Calculated properties

N-decorated O vacancy near the interface of amorphous HfO$_2$ on amorphous InGa$_3$Zn$_2$O$_8$, 0.7 Å into the a-InGa$_3$Zn$_2$O$_8$ from interface 1 by DFT (r2SCAN) (remark: one site in one model; shallow levels aren't counted; includes a wider rearrangement of the stack; a more oxidized form may be more stable) -> stable charge state at the VBM of amorphous InGa$_3$Zn$_2$O$_8$ 5 e